At the r2SCAN+rVV10 with HSE06 band edges level, Te vacancy in Cu2Ga2Te3S [C2] (site 2a at 0 0.73 0, in the growth that favours it most) (remark: further charges may be stable) shows a formation energy with Fermi level in mid gap of 2.04 eV.

According to r2SCAN+rVV10 with HSE06 band edges, a Mg atom occupying a Cu lattice site in orthorhombic KCu2NbSe4 [Ama2] (site 4a at 0 0 0.26, in the growth that favours it most) has a formation energy with Fermi level in mid gap of 1.43 eV.

According to r2SCAN with HSE06 band edges, interstitial H in anatase TiO2 [I4_1/amd] (in the growth that favours it most) has a formation energy with Fermi level in mid gap of -0.47 eV.

According to r2SCAN with HSE06 band edges, interstitial H in 2H-ZnSe (in the growth that favours it most) has a formation energy with Fermi level in mid gap of 2.12 eV.